First-principles data

With r2SCAN+rVV10, we obtain for SeS (space group C2) (remark: the crystal is unstable) an energy liberated on incorporation of O2 of 3.25 eV per molecule. With r2SCAN+rVV10, we obtain for LaTe4Tl (space group P4/nbm, tetragonal) (remark: the crystal is unstable) an energy liberated on incorporation of O2 of 7.64 eV per molecule. With DFT-r2SCAN, we obtain for LiInS2 (space group Cm) (remark: the crystal is unstable) an energy liberated on incorporation of O2 of 4.64 eV per molecule. With DFT-r2SCAN, we obtain for PRuSe (space group P21/c, monoclinic) an energy liberated on incorporation of O2 of 4.95 eV per molecule and a relative mass taken up as O2 in the first step of 19.5 %.